crystal; system; theory; remark; increase in resistance-area product over the clean boundary [fΩ m²]; areal resistance [fΩ m²]; average electron reflection coefficient, incident from the (10 6̄ 4̄ 1) grain [%]; average electron reflection coefficient, incident from the (8 6̄ 2̄ 9̄) grain [%]; Landauer conductance per unit cross-sectional area [×10¹⁵ S/m²]
F atom occupying a grain-boundary interstice in hcp Ru, asymmetric 70° boundary, (10 6̄ 4̄ 1)/(8 6̄ 2̄ 9̄); stability rank 26 (of 79 sites, from the most stable down) by ML interatomic potential, 0.99 solute atoms per nm² of area; PBEsol + Landauer transport; "the same calculation in r2SCAN missed its lab check on pure metals' clean boundaries; it moved off that site as it relaxed"; 0.094; 0.856; 54.6; 60.1; 0.6697